Computed values

Within r²SCAN+rVV10, (NH4)4P4S8·2H2O (space group Pbam) is found to have a ρ_calc of 1.65 g/cm^3.